Calculated properties

Formula; Space group; Case; Method; Remark; Highest stable charge [e]
rutile MgF2; P42/mnm; interstitial Cl; r2SCAN with HSE06 band edges; "a lower state may be missing; the guest may have taken a host atom's site; a charge may not be stable; a further charge may be stable; the carriers may be the host's own"; 3